Simulation summary

Crystal, Symmetry, System, Functional, Computed direct band gap [eV]
orthorhombic Sb3AsS6, "Pmc2_1, #26", "nanosheet, N = 2 layers", HSE06+D3(BJ), 1.620